Calculated properties

Task: estimate the optPBE-vdW result for ZrCo2 [Fd-3m].
Answer: min. optical phonon freq. at Γ (imag. as negative) 90.95 cm^-1

Q: What does PET-MAD-S 1.6 (machine-learned potential) give for Au2ZnSiS2Te2 [C2]?
A: The min. optical phonon freq. at Γ (imag. as negative) is 25.45 cm^-1.

Task: estimate the DFT (PBEsol) result for Pb2MgZnS4 [Pmm2].
Answer: min. optical phonon freq. at Γ (imag. as negative) -131.3 cm^-1

Task: estimate the MACE-MPA-0 (machine-learned potential) result for Cu6Pb [R-3m].
Answer: min. optical phonon freq. at Γ (imag. as negative) 43.33 cm^-1

Q: What does r2SCAN meta-GGA give for Hf4Fe3Rh [P4/mmm]?
A: The min. optical phonon freq. at Γ (imag. as negative) is 54.70 cm^-1.

Q: What does DFT (PBEsol) give for MgCdSe2 [P3m1]?
A: The min. optical phonon freq. at Γ (imag. as negative) is 41.46 cm^-1.

Q: What does MACE-MPA-0+D3(BJ) (machine-learned potential) give for HfZr2S6 [C2/m]?
A: The min. optical phonon freq. at Γ (imag. as negative) is 48.11 cm^-1.

Task: estimate the PET-OMat-S (machine-learned potential) result for Sr3MgFe2O9 [P3m1].
Answer: min. optical phonon freq. at Γ (imag. as negative) 84.16 cm^-1

Task: estimate the SevenNet-0 (machine-learned potential) result for CoNiW2P4 [P-3m1].
Answer: min. optical phonon freq. at Γ (imag. as negative) 65.13 cm^-1

Task: estimate the DFT (PBEsol) result for Mn2O3 [R-3] (-2% biaxial strain in the (0001) plane).
Answer: min. optical phonon freq. at Γ (imag. as negative) -54.63 cm^-1

Q: What does PET-MAD-S 1.6 (machine-learned potential) give for Pt3Ag5 [Cmmm]?
A: The min. optical phonon freq. at Γ (imag. as negative) is 62.67 cm^-1.

Task: estimate the MACE-MPA-0 (machine-learned potential) result for CrNb2CN2 [P-3m1].
Answer: min. optical phonon freq. at Γ (imag. as negative) 90.46 cm^-1

Task: estimate the PET-OMat-S (machine-learned potential) result for Ti2Fe3Al [P4/mmm].
Answer: min. optical phonon freq. at Γ (imag. as negative) 129.6 cm^-1

Task: estimate the r2SCAN+D3(BJ) result for C14H10Br4FeS9 [P-1].
Answer: min. optical phonon freq. at Γ (imag. as negative) 15.84 cm^-1

Task: estimate the r2SCAN meta-GGA result for MnAu5Sb [P4/mmm].
Answer: min. optical phonon freq. at Γ (imag. as negative) 46.65 cm^-1

Task: estimate the MACE-MPA-0 (machine-learned potential) result for Pd3Au3In2 [Pmmm].
Answer: min. optical phonon freq. at Γ (imag. as negative) 59.46 cm^-1

Q: What does DFT (PBEsol) give for HfCr3Al2C2 [P3m1]?
A: The min. optical phonon freq. at Γ (imag. as negative) is 85.13 cm^-1.

Q: What does EAM (force field) give for Fe2Pd2Ni3 [C2/m]?
A: The min. optical phonon freq. at Γ (imag. as negative) is 94.12 cm^-1.

Task: estimate the HSE06 hybrid DFT result for SrAlBi2 [P4/mmm].
Answer: min. optical phonon freq. at Γ (imag. as negative) -95.72 cm^-1

Task: estimate the vdW-DF2 result for ScCo3B2 [P6/mmm].
Answer: min. optical phonon freq. at Γ (imag. as negative) 113.3 cm^-1

Q: What does HSE06 hybrid DFT give for MnPt4Zn [P4/mmm] (remark: not the ground state)?
A: The min. optical phonon freq. at Γ (imag. as negative) is 51.89 cm^-1.

Task: estimate the PET-OMat-S (machine-learned potential) result for UNi2Si2 [P4/nmm].
Answer: min. optical phonon freq. at Γ (imag. as negative) 64.87 cm^-1

Q: What does rVV10 give for C18H12N2O2 [C2] (under 2 GPa)?
A: The min. optical phonon freq. at Γ (imag. as negative) is 65.17 cm^-1.

Task: estimate the PET-OMAD-S (machine-learned potential) result for Ag8Sn [I4/mmm].
Answer: min. optical phonon freq. at Γ (imag. as negative) 84.48 cm^-1

Q: What does SevenNet-l3i5 (machine-learned potential) give for In3Ga2Sb5 [I-4m2]?
A: The min. optical phonon freq. at Γ (imag. as negative) is 29.71 cm^-1.

Q: What does SevenNet-l3i5 (machine-learned potential) give for K2ZrTaO6 [Fm-3m]?
A: The min. optical phonon freq. at Γ (imag. as negative) is 118.7 cm^-1.

Task: estimate the r2SCAN+D3(BJ) result for 1T-tin diselenide.
Answer: min. optical phonon freq. at Γ (imag. as negative) 123.0 cm^-1

Q: What does SevenNet-0 (machine-learned potential) give for PtFePdNi [P2/m]?
A: The min. optical phonon freq. at Γ (imag. as negative) is 29.04 cm^-1.

Task: estimate the PET-OMAD-S+D3(BJ) (machine-learned potential) result for monoclinic benzene (C6H6) (under 1.5 GPa).
Answer: min. optical phonon freq. at Γ (imag. as negative) 60.56 cm^-1

Q: What does MACE-MPA-0 (machine-learned potential) give for TaTiCo2 [P21/m]?
A: The min. optical phonon freq. at Γ (imag. as negative) is 84.42 cm^-1.

Q: What does PET-OMat-S (machine-learned potential) give for Y2Ru3Ag [R-3m]?
A: The min. optical phonon freq. at Γ (imag. as negative) is 69.99 cm^-1.

Q: What does DFT (PBEsol) give for MnNi6Ga [P4/mmm]?
A: The min. optical phonon freq. at Γ (imag. as negative) is 152.9 cm^-1.